Computed values

GaB7N4P4 in Pmm2 / GFN1-xTB (tight binding) (remark: without LO-TO splitting) / top optical phonon: 1204 cm-1
ordered In0.5Al0.5P in P-4m2, -1% uniaxial strain along [110] / GFN1-xTB (tight binding) / lowest optical phonon at the zone centre (negative if imaginary): 66.32 cm⁻¹